We ran r2SCAN meta-GGA on MgCd<sub>2</sub>Te<sub>3</sub> (#36) and found that its computed electronic band gap is 1.78 eV.
We ran SOGGA on the Ca<sub>4</sub>PdIn (001) surface (#15) (11.2 Å film) (remark: doubtful: it includes the strain energy of another functional's geometry) and found that its surface energy γ is 0.75 J/m2.
When Mg<sub>2</sub>Cu<sub>3</sub>Ga (#194) is calculated with DFT-LDA (remark: doubtful: it includes the strain energy of another functional's geometry), the formation energy from the elements is -0.24 eV/atom.
When a sheet of Sb4S2SeTe3 (Cm) (1 layer) is calculated with rVV10 (remark: doubtful), the electron affinity χ is 5.26 eV.
When Te on the Cl site in KAuCl2 (No. 194) (1-in-16 replacement) is calculated with DFT (PBEsol), the net μ<sub>spin</sub> per cell is 1.003 Bohr magnetons and the maximum local spin moment is 0.378 Bohr magnetons.
When Au substituting for V in tetragonal LaVO4 (I41/amd) (1 in 6) is calculated with vdW-DF-C09, the computed E<sub>LUMO</sub> − E<sub>HOMO</sub> is 0.186 eV.
When CaMg<sub>2</sub>Rh (#62) is calculated with HSE06 hybrid DFT (remark: doubtful: it includes the strain energy of another functional's geometry), the formation energy from the elements is -0.45 eV/atom.
We ran r2SCAN meta-GGA on P substituting for O (P<sub>O</sub>) (site 2 of 8) in ordered Hf<sub>0.75</sub>Zr<sub>0.25</sub>O<sub>2</sub> (#6) (1 in 16) and found that its net μ<sub>spin</sub> per cell is 1 Bohr magnetons and its maximum local spin moment is 0.425 Bohr magnetons.
We ran HSE06 hybrid DFT on SrGaSi (P-6m2) (remark: doubtful: it includes the strain energy of another functional's geometry) and found that its formation energy from the elements is -0.48 eV/atom.
When P substituting for Mo in MoO3-II (P21/m) (6.25% P) is calculated with r2SCAN+rVV10, the net μ<sub>spin</sub> per cell is 1 Bohr magnetons and the maximum local spin moment is 0.600 Bohr magnetons.
When an isolated sheet of Hf<sub>2</sub>VS<sub>3</sub>Se<sub>3</sub> (#8) (1 layer) is calculated with HSE06+D3(BJ), the IP is 6.07 eV.
We ran r2SCAN+rVV10 on neutral Pb on the Se site (Pb<sub>Se</sub>) (site 1 of 3) in ordered Pb<sub>2</sub>CdSe<sub>2.5</sub>Te<sub>0.5</sub> (#164) (36-atom cell) (remark: doubtful) and found that its net μ<sub>spin</sub> per cell is 0.250 Bohr magnetons and its maximum local spin moment is 0.045 Bohr magnetons.
When Pd on the Au site in MgAuCu2 (No. 139) (dopant: Pd, 20%) is calculated with r2SCAN meta-GGA, the lattice parameter a is 3.827 Å, the c is 7.769 Å, the mean dopant–neighbour distance over the 12 closest atoms is 2.696 Å and the relative change in volume per atom is -0.952 %.
We ran HSE06 hybrid DFT on the MgSnCoF<sub>6</sub> (11-20) surface (#149) (10.6 Å film) (remark: doubtful: two programs disagree under PBEsol) and found that its surface energy γ is 0.33 J/m2.
When CsHg2TlTeSe3 (P1) is calculated with vdW-DF2 (remark: doubtful: it includes the strain energy of another functional's geometry), the mixing enthalpy with respect to I222 CsHg<sub>2</sub>TlTe<sub>4</sub> and I222 CsHg<sub>2</sub>TlSe<sub>4</sub> is 4.538 meV/atom.
When Ge substituting for Ga in AuZn4Ga (P4/mmm) (1 in 4) is calculated with r2SCAN meta-GGA, the lattice parameter a is 3.460 Å, the c is 7.798 Å, the mean dopant–neighbour distance over the 10 closest atoms is 2.750 Å and the relative change in volume per atom is 0.652 %.